Computed values

Q: What does r2SCAN molecular dynamics give for one impact of a neutral 25 eV Ar atom on β-Si₃N₄(0001) (6.0 NH₂/nm², 6.0 NH/nm²) after adding 2.7 HCl/nm² (incident along the normal, on a line that passes 1.67 Å from Cl 1.9 Å above the top and 1.51 Å from H 0.5 Å above the top, slab at 0 K, depths below the host's highest atom, negative above it) (remark: one trajectory, not a mean)?
A: The total kinetic energy of the slab atoms after 38.5 fs is 4.16 eV, the total kinetic energy of the slab atoms after 45.2 fs is 3.71 eV, the total kinetic energy of the slab atoms after 57.8 fs is 5.92 eV, the total kinetic energy of the slab atoms after 60.4 fs is 7.14 eV, the total kinetic energy of the slab atoms after 125.4 fs is 6.77 eV and the total kinetic energy of the slab atoms after 165.8 fs is 7.15 eV.

Task: estimate the r2SCAN molecular dynamics result for one impact of a neutral 25 eV Ar atom on fluorinated monoclinic HfO2(-111), with 18.3 F per nm² (incident at 30° from the normal, on a line that passes 1.02 Å from F 1.2 Å above the top and 1.97 Å from F 1.0 Å above the top, slab at 0 K, depths below the host's highest atom, negative above it) (remark: the total energy wasn't well conserved; one trajectory, not a mean).
Answer: total kinetic energy of the slab atoms after 33.1 fs 7.72 eV, total kinetic energy of the slab atoms after 43.4 fs 8.61 eV, total kinetic energy of the slab atoms after 79.5 fs 12.55 eV, total kinetic energy of the slab atoms after 95.4 fs 9.60 eV, total kinetic energy of the slab atoms after 112 fs 6.41 eV and total kinetic energy of the slab atoms after 145.5 fs 7.87 eV

Task: estimate the r2SCAN molecular dynamics result for one impact of a neutral 25 eV Kr atom on monolayer WSe₂ (at normal incidence onto a 0 K slab, trajectory passing 0.51 Å from Se at the top and 1.48 Å from W 1.7 Å lower, depths measured from the host's highest atom, positive downward, negative above) (remark: one trajectory, not a mean).
Answer: total kinetic energy of the slab atoms after 478.8 fs 5.68 eV

Q: What does r2SCAN molecular dynamics give for one impact of a neutral 50 eV Ar atom on monolayer MoS₂ (55° off normal, 0 K slab, initial line of flight 1.18 and 1.53 Å from two S atoms of the top layer, depth z positive into the slab from the outermost host atom) (remark: one trajectory, not a mean)?
A: The total kinetic energy of the slab atoms after 0.8 fs is 0.00 eV, the total kinetic energy of the slab atoms after 5 fs is 0.00 eV, the total kinetic energy of the slab atoms after 9.2 fs is 0.00 eV, the total kinetic energy of the slab atoms after 13.4 fs is 0.00 eV, the total kinetic energy of the slab atoms after 17.6 fs is 0.02 eV and the total kinetic energy of the slab atoms after 21.9 fs is 0.25 eV.

Q: What does r2SCAN molecular dynamics give for one impact of a neutral 35 eV Ar atom on free monolayer of h-BN (incident along the normal, aimed at a point 0.1 Å from the middle of the widest gap between the top atoms, on a line that passes 1.35 Å from N at the top and 1.38 Å from B at the top, slab at 0 K, depths below the host's highest atom, negative above it) (remark: one trajectory, not a mean)?
A: The total kinetic energy of the slab atoms after 66.9 fs is 17.93 eV, the total kinetic energy of the slab atoms after 92.5 fs is 16.52 eV, the total kinetic energy of the slab atoms after 114.2 fs is 15.99 eV and the total kinetic energy of the slab atoms after 154.6 fs is 17.30 eV.

Q: What does r2SCAN molecular dynamics give for one impact of a neutral 25 eV Kr atom on Si(100)-2×1 fully covered by F-Si-Si-F dimers (θi = 0°, b = 1.31 Å from Si at −2.5 Å and 0.63 Å from Si at −3.9 Å relative to the top, T_slab = 0 K, depth positive below the host's top atom and negative above) (remark: one trajectory, not a mean)?
A: The total kinetic energy of the slab atoms after 1.3 fs is 0.00 eV, the total kinetic energy of the slab atoms after 9.8 fs is 0.00 eV, the total kinetic energy of the slab atoms after 18.4 fs is 0.02 eV, the total kinetic energy of the slab atoms after 27.2 fs is 0.20 eV, the total kinetic energy of the slab atoms after 36.1 fs is 0.90 eV and the total kinetic energy of the slab atoms after 45.1 fs is 1.43 eV.

Q: What does r2SCAN molecular dynamics give for one impact of a neutral 50 eV Ar atom on tetragonal α-cristobalite SiO₂(101) with single silanols (4.9 per square nanometre) and 2.5 added HF per square nanometre (normal incidence, aimed 0.1 Å from the highest Si atom, on a line passing 0.65 Å from an F 0.4 Å above the top and 0.10 Å from an Si 1.1 Å below the top, slab at 0 K, depths below the host's highest atom, negative above it) (remark: the total energy wasn't well conserved; one trajectory, not a mean)?
A: The total kinetic energy of the slab atoms after 26.1 fs is 25.65 eV, the total kinetic energy of the slab atoms after 35.7 fs is 28.97 eV, the total kinetic energy of the slab atoms after 63.4 fs is 19.22 eV, the total kinetic energy of the slab atoms after 105.4 fs is 17.38 eV, the total kinetic energy of the slab atoms after 153.4 fs is 16.08 eV and the total kinetic energy of the slab atoms after 186.4 fs is 12.79 eV.

Task: estimate the r2SCAN molecular dynamics result for one impact of a neutral 50 eV Ar atom on clean (100) surface of germanium with buckled dimers in a p(2×2) arrangement (0° incidence, aimed 0.1 Å from the midpoint of the widest opening between the uppermost atoms, line of flight 1.88 Å from a Ge atom lying 1.6 Å beneath the top and 0.26 Å from another Ge atom lying 3.0 Å beneath the top, T_slab = 0 K, depths below the topmost host atom (negative above)) (remark: one trajectory, not a mean).
Answer: total kinetic energy of the slab atoms after 0.8 fs 0.00 eV, total kinetic energy of the slab atoms after 5 fs 0.00 eV, total kinetic energy of the slab atoms after 9.2 fs 0.00 eV, total kinetic energy of the slab atoms after 13.4 fs 0.00 eV, total kinetic energy of the slab atoms after 17.7 fs 0.02 eV and total kinetic energy of the slab atoms after 22.1 fs 0.20 eV

Task: estimate the r2SCAN molecular dynamics result for one impact of a neutral 35 eV Ar atom on Mo(110), with half a layer of O in threefold hollows (2×1) (incident along the normal, on a line that passes 0.97 Å from Mo 0.1 Å below the top and 1.70 Å from Mo at the top, slab at 0 K, depths below the host's highest atom, negative above it) (remark: one trajectory, not a mean).
Answer: total kinetic energy of the slab atoms after 136.6 fs 5.92 eV and total kinetic energy of the slab atoms after 346.6 fs 6.73 eV